Q: What does DFT (PBEsol) give for a B atom occupying a C lattice site (site 2 of 2) in rhombohedral Si₂CGe (R3m) (1/8 substitution)?
A: The unit-cell edge length a is 3.414 Å, the lattice constant c is 36.04 Å, the average distance from the dopant site to its 4 nearest neighbors is 2.027 Å and the atomic volume change ΔΩ/Ω_0 is 1.252 %.

Task: estimate the SCAN result for a neutral Zr-site vacancy in trigonal Hf₂Zr₂CN₃ (P3̄m1) (32-atom host supercell, chemical potentials taken from the elemental phases) (remark: doubtful: it includes the strain energy of another functional's geometry).
Answer: formation enthalpy 4.77 eV

Q: What does PET-OMAD-S (machine-learned potential) give for a (112̄0) slab of R8 germanium (H-terminated 6.2 Å slab)?
A: The surface energy referenced to the bulk and molecular H₂ is 0.442 J m⁻².

Task: estimate the rev-vdW-DF2 result for an atomically thin sheet of rhombohedral SnZnSSe (R3m) (1-layer slab).
Answer: average nearest-neighbor distance 2.500 Å, thickness t measured between outermost atomic centres 4.912 Å and unit-cell edge length a 3.889 Å

Q: What does DFT-LDA give for a neutral P antisite on the N site (site 1 of 5) in trigonal Ga₃Al₃N₅P (P3m1) (36-atom host supercell, chemical potentials taken from the elemental phases) (remark: doubtful: it includes the strain energy of another functional's geometry)?
A: The formation enthalpy is 2.77 eV.

Q: What does PBE+D3(BJ) give for monoclinic Bi₂Sb₂Se₃Te₂S (Pm) (remark: doubtful: the gap is so narrow that the bands may be inverted)?
A: The orientationally averaged effective hole mass (harmonic average) is 0.150 m₀.

Q: What does DFT (PBEsol) give for a (112̄0) slab of hexagonal YSc (P6̄m2) (thickness t = 3.4 Å)?
A: The average nearest-neighbor distance is 3.213 Å, the z_max − z_min of the slab's atomic positions is 2.008 Å and the closest atom–atom distance is 3.213 Å.

Task: estimate the DFT (PBEsol) result for monoclinic AlInPAs (Pm).
Answer: average volume per atom 24.0 Å³/atom